Computed values

Calculations on an isolated sheet of rhombohedral zinc metastannate (R3m) (layer count 1) with r²SCAN+D3(BJ) yield an E_f of -1.6 eV/atom.
Calculations on NiAs-type aluminum phosphide with SevenNet-0 (machine-learned potential) yield an E_f of -0.4 eV/atom. As measured, AlP (F-43m) has a formation enthalpy of -39.3 kcal/mol (298 K).
Calculations on monoclinic Ba2SiSe4 (P2_1/m) with r²SCAN yield an E_f of -1.7 eV/atom.
Calculations on monoclinic Bi3SbS2Se4 (Pm) with r²SCAN+D3(BJ)+SOC yield an E_f of -0.3 eV/atom.